Q: What does PET-OMat-S (machine-learned potential) give for Ga2S3 (11-20) (space group #148) (6.2 Å thick layer) (remark: doubtful: the cells may differ in a second way, such as a distortion that only some of them made, so their differences needn't come from the stated change)?
A: The γ_surf is -0.1 J/m^2.